DFT results

Within DD-PBE0 on HSE06 geometries, a Ca–F defect pair (Ca$_{\mathrm{Hf}}$–F$_{\mathrm{O}}$) in baddeleyite-type hafnium oxide (charge 0, spin 1/2, on the O site with 3 Hf at a mean 2.08 Å, about C1 symmetry, nucleus: Hf with 7 O at 2.04 to 2.24 Å, 3.19 Å from the atom with the most spin) (remark: this charge is never the stable one; the isotropic part lacks core polarization) is found to have an isotropic hyperfine coupling constant of ¹⁷⁷Hf of -5.78 MHz and an axial part (A∥ − A$_{iso}$)/2 of the ¹⁷⁷Hf hyperfine tensor of -0.24 MHz. Within r2SCAN + harmonic transition-state theory, P diffusing interstitially in zirconium disilicide (ZrSi$_{2}$) in #63 (P on the Si site with that atom kicked out in the ground state, along the fastest diffusion direction, [100], at 1 bar P2, assuming a dilute solution and no compound formation) (remark: not checked against measurements; one saddle of the network is mostly a move of host atoms, with an assumed prefactor; a lower path may have been missed) is found to have a log10 permeability in atoms/(m·s) at 100 °C of -24.3, a log10 permeability in atoms/(m·s) at 400 °C of -5.7 and a log10 permeability in atoms/(m·s) at 800 °C of 3.0. Within r2SCAN with HSE06 band edges, Li in an interstitial position (Li$_{\mathrm{i}}$) in ordered In$_{0.25}$Al$_{0.75}$As in #215 (ordered structure, atoms exchanged with the bulk elements) (remark: a lower state may be missing; not checked against measurements) is found to have a formation energy ΔE$_{f}$ with the Fermi level at the center of the bandgap of -0.46 eV and a defect charge state q (E$_{F}$ at midgap) of 1 e. Within PBEsol at r2SCAN's lattice, a N–Si defect pair (N$_{\mathrm{O}}$–Si$_{\mathrm{Y}}$) in cubic yttrium oxide (charge +3, C1 symmetry, local vibrational mode: the highest of 5, mainly a stretch of O-N) (remark: its lab check passed, but had no case like this) is found to have a harmonic vibrational frequency of 1000 cm⁻¹. Within LDA on PBEsol geometries, randomly distributed Si_Al substitutional defects in copper dialuminide (CuAl$_{2}$) in #140 (6.2 defects per 100 lattice sites, i.e. 9% of the Al sublattice) is found to have a g(E$_{F}$), electronic density of states per atom at the Fermi level of 0.31 states/(eV atom). Within LC-ωPBE-D3(BJ)/SMD//B3LYP-D4, the aqueous cleavage of the Si-Ge bond of Si(OH)-Ge at a corner of a ten-atom cage cut from silicon and capped with H, as on a (111) face, with Si elsewhere (a cluster model of SiGe) by HF2⁻ (3 further explicit waters, etchant at 1 mol/L, an alternative to the lowest path found, associative path) (remark: this method missed its lab check; ωB97M-V's barriers for Ge and SiGe are far above those from measured etch rates) is found to have a maximum Gibbs energy rise from the reactants or any minimum to a later transition state at 25 °C of 91.8 kJ/mol. Within transition-state theory on RPBE with PBEsol's prefactor, a single Ni adatom at a B step (with a triangular microfacet) of Rh(111) (remark: the same calculation in r2SCAN+rVV10 missed its lab check on barriers) is found to have an adatom jump rate per path on the terrace at 25 °C of 5.3e+09 s⁻¹, an adatom jump rate per path on the terrace at 100 °C of 1.8e+10 s⁻¹ and an adatom jump rate per path on the terrace at 250 °C of 7.4e+10 s⁻¹. Within harmonic transition-state theory on rev-vdW-DF2, the reaction HCOOH* → HCO* + OH* on Ir(111) precovered with 1.9 (MeCp) per nm² (1.61 nm² cell) (remark: this method missed its lab check on clean surfaces' barriers; any barrier to entering the layer is left out) is found to have a log10(reaction probability per collision from the gas) at 300 °C, site blocking by the layer ignored of -2.3. Within HSE06 ΔSCF on r2SCAN+rVV10 geometries, a surface Ga atom (bonded to 3 As, and to Cl of the adsorbate; 0.6 Å below the adsorbate-free surface's top heavy atom) beside intact adsorbed Cl2 on bare GaAs (110) substrate (adsorbed at an areal density of 0.74/nm²) (remark: its lab check passed, but had no case like this; its calibration, in a metal, may not carry over; at best metastable, as a reacted form is lower) is found to have a binding energy E$_{b}$ of the gallium 2p3/2 level with respect to the vacuum level of the surface without adsorbates (calibrated to one measured line) of 1122.14 eV. Within RPBE, Ni-for-Si substitutional defect at the coincidence heterointerface between C54 TiSi$_{2}$(001) and Si-terminated 3C-SiC(111) (one solute per 0.59 nm² of interface, 3:7 surface-cell match, rotation angle 10.7°, SiC under 1.6% and 1% in-plane strain, a shortest, c longest) (remark: the same calculation in r2SCAN missed its lab check; an idealized interface, with no sites tried inside the SiC) is found to have a free-surface minus interface segregation energy per solute atom (Rice-Wang, negative = embrittling), with the solute on the TiSi$_{2}$ fracture surface of 0.14 eV. Within harmonic transition-state theory on RPBE//rev-vdW-DF2, the elementary step *SiH$_{2}$Br$_{2}$ → *SiH$_{2}$Br + *Br over Sc/Si-terminated ScSi(010) (lattice parameters ordered c < a < b) (remark: an adsorbate has partly split; it probably has a faster way to split; no saddle was found on the path) is found to have a log₁₀ of the forward rate constant k$_{f}$ (s⁻¹) at 200 °C of 13.0, a log₁₀ of the forward rate constant k$_{f}$ (s⁻¹) at 300 °C of 13.1 and a log₁₀ of the forward rate constant k$_{f}$ (s⁻¹) at 400 °C of 13.1. F on O's site next to S on O's site in alpha-quartz SiO2 in P3221 (net spin 1 μB at charge 0 and 0 μB at charge -1, in a metastable form at charge 0) was studied in DD-r2SCAN (remark: it has rearranged away from the named sites; one charge is never the lowest (negative U); other motions may carry the capture; the carrier moves to other atoms on the way, and a lower barrier may exist; one vibration describes it poorly; such barriers missed their lab check, and real ones can be far lower), where its Marcus barrier height for hole trapping at the defect with charge -1 equals 1.05 eV. Within r2SCAN, a B–C defect pair (B$_{\mathrm{Si}}$–C$_{\mathrm{Si}}$) in β-silicon nitride in #176 (total spin moment of 2 μB in the +1 charge state and 1 μB in the 0 charge state, with a metastable structure in the +1 charge state) (remark: one charge would lose its carrier to a band; such energies were too low in their lab check) is found to have an E$_{em}$^vert (e⁻ capture, initial q = +1) of 4.34 eV and an optical ionization energy (vertical) for hole detrapping from charge +1 of 0.65 eV. Si$_{3}$Ge:Bi (P-4m2, [Bi] = 3.8×10²⁰ cm⁻³, 3.12% of Ge sites) (ordered-alloy model, periodic arrangement of neutral dopant atoms, cell size and shape as in the undoped r2SCAN bulk) was studied in r2SCAN (remark: not checked against measurements), where its SOC-induced change in E$_{F}$ − E$_{CBM}$ (undoped host, rigid-band approximation, same electron concentration) equals -0.001 eV. Within HSE06, F on O's site next to F on O's site in α-Al2O3 in R-3c (charge +1, spin 1/2, about C2 symmetry, nucleus: Al with 4 O at 1.80 to 1.99 Å, with the most spin, mean of 2 alike) (remark: this charge is never the stable one) is found to have a quadrupole coupling constant C$_{Q}$(²⁷Al) of -1.90 MHz, an electric field gradient asymmetry parameter of 0.48, a ∫(ρ↑ − ρ↓) dV over the atom's Voronoi cell of 0.228 electrons, a spin-up minus spin-down s occupation in the atom's PAW sphere of 0.064 electrons, a p-orbital spin population in the atom's PAW sphere of 0.055 electrons and an atomic d spin population ρ$_{d}$ (PAW sphere) of 0.013 electrons. Within r2SCAN+rVV10, the etch step (*Ge)3GeCl + Cl2(g) → (*Ge)2GeCl2 + *GeCl (Cl2 breaking the Ge-Ge back bond) on Ge(111) with a single hydrogen atom chemisorbed on each first-layer germanium atom (cell area 1.25 nm²) (remark: this method missed its lab check on barriers; a ligand bridges two atoms, which the equation doesn't show; a lower path may exist; other bonds change too) is found to have a reverse activation barrier of 1.01 eV.